Calculated properties

CaYPo2 (R-3m, rhombohedral)
functional: GGA-PBEsol
line resistivity at 8 nm linewidth and 300 K (square cross-section): 75.1 μΩ cm

LiLuPd2 (P4/mmm, tetragonal)
functional: GGA-PBEsol
line resistivity at 8 nm linewidth and 300 K (square cross-section): 15.4 μΩ cm

cubic Laves phase ThOs2
functional: GGA-PBEsol
line resistivity at 8 nm linewidth and 300 K (square cross-section): 121.4 μΩ cm

YIr2Ge2 (I4/mmm, tetragonal)
functional: GGA-PBEsol
line resistivity at 8 nm linewidth and 300 K (square cross-section): 24.4 μΩ cm

Ti4C3N (Pm-3m, cubic)
functional: GGA-PBEsol
line resistivity at 8 nm linewidth and 300 K (square cross-section): 24.7 μΩ cm

ThCo2B2 (I4/mmm, tetragonal)
functional: GGA-PBEsol
line resistivity at 8 nm linewidth and 300 K (square cross-section): 12.6 μΩ cm

ThPtSi (I41md)
functional: GGA-PBEsol
line resistivity at 8 nm linewidth and 300 K (square cross-section): 95.3 μΩ cm

KBaSb2O6 (Fm-3m, cubic)
functional: GGA-PBEsol
line resistivity at 8 nm linewidth and 300 K (square cross-section): 77.7 μΩ cm

CaPdBi (F-43m, cubic)
functional: GGA-PBEsol
line resistivity at 8 nm linewidth and 300 K (square cross-section): 44.4 μΩ cm

ScCu2Si2 (I4/mmm)
functional: GGA-PBEsol
line resistivity at 8 nm linewidth and 300 K (square cross-section): 32.2 μΩ cm

YPd6Pb (Fm-3m, cubic)
functional: GGA-PBEsol
line resistivity at 8 nm linewidth and 300 K (square cross-section): 27.3 μΩ cm

NiPtZn2 (Pmmm, orthorhombic)
functional: GGA-PBEsol
line resistivity at 8 nm linewidth and 300 K (square cross-section): 11.7 μΩ cm